r2SCAN run on cubic V2WOs in Fm-3m, no. 225 finished: plasma frequency = 4.43 eV, Fermi velocity vF (rms) = 4.56 ×10⁵ m/s, product of resistivity and mean free path = 12.6 ×10⁻¹⁶ Ω m²
r2SCAN run on monoclinic RbNbNiS3 in P21/m, no. 11 finished: plasma frequency = 0.43 eV, Fermi velocity vF (rms) = 1.69 ×10⁵ m/s, product of resistivity and mean free path = 548 ×10⁻¹⁶ Ω m², plasma frequency along the direction where it is lowest = 0.15 eV, maximum Drude plasma frequency = 0.65 eV, resistivity–mean free path product along the best axis = 258 ×10⁻¹⁶ Ω m²
r2SCAN run on monoclinic PdPt8Al2 in C2/m, no. 12 finished: plasma frequency = 3.62 eV, Fermi velocity vF (rms) = 3.36 ×10⁵ m/s, product of resistivity and mean free path = 14.6 ×10⁻¹⁶ Ω m², plasma frequency along the direction where it is lowest = 3.20 eV, maximum Drude plasma frequency = 3.82 eV, resistivity–mean free path product along the best axis = 12.4 ×10⁻¹⁶ Ω m²
r²SCAN+rVV10 run on Sr4Bi11 in P-1 finished: plasma frequency = 2.78 eV, Fermi velocity vF (rms) = 4.65 ×10⁵ m/s, product of resistivity and mean free path = 32.9 ×10⁻¹⁶ Ω m², plasma frequency along the direction where it is lowest = 2.07 eV, maximum Drude plasma frequency = 3.29 eV, resistivity–mean free path product along the best axis = 25.3 ×10⁻¹⁶ Ω m²
r²SCAN+U run on hexagonal Mn3AsO8 in P63mc, no. 186 finished: plasma frequency = 1.34 eV, Fermi velocity vF (rms) = 1.85 ×10⁵ m/s, product of resistivity and mean free path = 52.1 ×10⁻¹⁶ Ω m², plasma frequency along the direction where it is lowest = 1.33 eV, maximum Drude plasma frequency = 1.35 eV, resistivity–mean free path product along the best axis = 48.2 ×10⁻¹⁶ Ω m²
r2SCAN run on tetragonal SrScAg2 in P4/mmm, no. 123 finished: plasma frequency = 4.51 eV, Fermi velocity vF (rms) = 4.52 ×10⁵ m/s, product of resistivity and mean free path = 11.6 ×10⁻¹⁶ Ω m², plasma frequency along the direction where it is lowest = 3.96 eV, maximum Drude plasma frequency = 4.76 eV, resistivity–mean free path product along the best axis = 10.6 ×10⁻¹⁶ Ω m²
r2SCAN run on Hf2Ta3Ge4 in P21/c finished: plasma frequency = 3.41 eV, Fermi velocity vF (rms) = 4.89 ×10⁵ m/s, product of resistivity and mean free path = 21.8 ×10⁻¹⁶ Ω m², plasma frequency along the direction where it is lowest = 3.14 eV, maximum Drude plasma frequency = 3.66 eV, resistivity–mean free path product along the best axis = 19.5 ×10⁻¹⁶ Ω m²
r2SCAN run on Ti3Ta2Ge3 in P63/mcm finished: plasma frequency = 2.49 eV, Fermi velocity vF (rms) = 2.44 ×10⁵ m/s, product of resistivity and mean free path = 22.3 ×10⁻¹⁶ Ω m², plasma frequency along the direction where it is lowest = 1.82 eV, maximum Drude plasma frequency = 3.47 eV, resistivity–mean free path product along the best axis = 14.6 ×10⁻¹⁶ Ω m²